[PBEsol (partly with r2SCAN force constants) + T-matrix and Boltzmann transport] wurtzite AlN in P63mc, interstitial Ni, neutral, 1e20 defects/cm³, 300 K, relaxation-time approximation (remark: the same calculation in r2SCAN missed its lab check): phonon frequency at 50% cumulative lattice thermal conductivity = 3.6 THz, phonon mean free path at 50% cumulative thermal conductivity = 170 nm